Calculated properties

Calculations on the (0 0 1) surface plane of T2-phase Ta5GeB2 with r2SCAN yield a γ_surf of 2.7 J/m^2.